Simulation summary

Crystal & Case & Method & Remark & Initial-state Ga 1s core-level shift (CLS) from the mean Ga binding energy in the defect-free film [eV] & Initial-state contribution to the Ga 1s binding energy shift, referenced to the same atom with no defect present [eV] \\
\hline
amorphous In-Ga oxide (In:Ga = 1:5) & Ga atom (bonded to 4 O; 3.84 Å from the defect) at an O vacancy holding one H (charge -1; as H on metal; the missing O was bonded to 3 Ga; nearest metals Ga at 2.0 Å, Ga at 2.2 Å, Ga at 2.2 Å, Ga at 3.4 Å and In at 3.5 Å) & r2SCAN meta-GGA & not checked against measurements; a learned potential made the glass; it may ionize in a larger cell; metals trap two of the electrons, and in HSE06 such forms are almost never as stable as charge +1; without the cell's charged background, about 0.2 eV higher per unit of positive charge; with the core hole its sign may differ & 0.27 & -0.01 \\